1. α-cristobalite SiO2(101) slab with single (Q3) silanols at a coverage of 4.9 nm⁻², C atom (in C9H17HfN2O3; bonded to H and 2 C; C-C 1.34 to 1.48 Å) of the adsorbed product of the step O-Hf(C5H5)(NMe2)2* + O3 → O-Hf(NMe2)2(C5H5O3)* (earlier: HfCp(NMe2)3 binds at O-H and loses NMe2 as HNMe2), surface concentration Γ = 0.61 nm⁻²: r2SCAN on r2SCAN+rVV10 geometries (remark: the product may have lower forms) ground-state QTAIM charge of C -0.11 e, Bader charge of C with the core hole (hole charge included) -1.16 e, change in adsorbate Bader electron population from the ground state to the core-hole state (overestimates electron transfer) 0.08
2. bare monoclinic HfO2(-111), C atom (bonded to H, 2 C and Ru; one of 7 alike) of intact adsorbed Ru(EtCp)2, coverage 0.76 per nm²: r2SCAN on r2SCAN+rVV10 geometries ground-state QTAIM charge of C -0.14 e, Bader charge of C with the core hole (hole charge included) -1.23 e, change in adsorbate Bader electron population from the ground state to the core-hole state (overestimates electron transfer) 0.10, max–min spread in initial-state C 1s chemical shifts among like atoms 0.27 eV
3. bare Ru(0001), C atom (in C3H7Cl2Si; bonded to 2 H and 2 C) of reacted Si(nPr)Cl3 (split into C3H7Cl2Si (on Ru) and Cl (on Ru)), coverage 0.99 per nm²: r2SCAN on r2SCAN+rVV10 geometries (remark: other products may be lower) ground-state QTAIM charge of C 0.08 e, Bader charge of C with the core hole (hole charge included) -1.06 e, change in adsorbate Bader electron population from the ground state to the core-hole state (overestimates electron transfer) 0.54
4. amorphous Al2O3 surface at a coverage of 7.2 F atoms per nm², C atom (bonded to H and 3 F) of intact adsorbed CHF3, surface concentration Γ = 0.90 nm⁻²: r2SCAN on r2SCAN+rVV10 geometries (remark: one small patch, and a learned potential made the glass; the surface is metastable, as it has a lower form) ground-state QTAIM charge of C 1.75 e
5. adsorbate-free Si(100) with buckled Si-Si dimers in a p(2×2) arrangement, C atom (bonded to H and 2 C, and to Si of the surface; one of 4 alike) of intact adsorbed benzene, surface concentration Γ = 0.85 nm⁻²: r2SCAN on r2SCAN+rVV10 geometries ground-state QTAIM charge of C -0.57 e, Bader charge of C with the core hole (hole charge included) -1.32 e, change in adsorbate Bader electron population from the ground state to the core-hole state (overestimates electron transfer) 0.46, max–min spread in initial-state C 1s chemical shifts among like atoms 0.14 eV
6. SiC (No. 216): r2SCAN Bader charge of C (on the site beside 4 Si) -2.76 e, Bader charge of Si (on the site beside 4 C) 2.76 e
7. pristine molybdenum (110) substrate, C atom (in C2H6N; bonded to 3 H and N; one of 2 alike) of the adsorbed product of the step SiMe3(NMe2) → SiMe3* + NMe2*, surface concentration Γ = 0.89 nm⁻²: r2SCAN on r2SCAN+rVV10 geometries (remark: the product may have lower forms) ground-state QTAIM charge of C 0.34 e, Bader charge of C with the core hole (hole charge included) -0.78 e, change in adsorbate Bader electron population from the ground state to the core-hole state (overestimates electron transfer) 0.54, max–min spread in initial-state C 1s chemical shifts among like atoms 0.09 eV
8. clean (100) surface of TiN, C atom (bonded to 3 H and Si; one of 3 alike) of intact adsorbed SiMe3(OEt), surface concentration Γ = 0.86 nm⁻²: r2SCAN on r2SCAN+rVV10 geometries (remark: the hole is probably overscreened in this small cell) Bader charge of C with the core hole (hole charge included) -1.50 e, change in adsorbate Bader electron population from the ground state to the core-hole state (overestimates electron transfer) 0.52
9. Ir(111)-(2×2)-O (θ = 1/4, fcc sites), C atom (in C14H17Ru; bonded to 3 C and Ru; one of 2 alike) of the adsorbed product of the step Ru(EtCp)2 → C14H17Ru* + H* (Ru(EtCp)2 dissociates at a C-H bond of an ethyl's CH3), surface concentration Γ = 0.98 nm⁻²: r2SCAN on r2SCAN+rVV10 geometries (remark: the product may have lower forms) ground-state QTAIM charge of C -0.13 e, Bader charge of C with the core hole (hole charge included) -1.18 e, change in adsorbate Bader electron population from the ground state to the core-hole state (overestimates electron transfer) 0.47